At the r2SCAN+D3(BJ) level, TaRe3S4Te4 [Pm] shows an average distance from the Re site to its 6 nearest neighbors of 2.567 angstrom.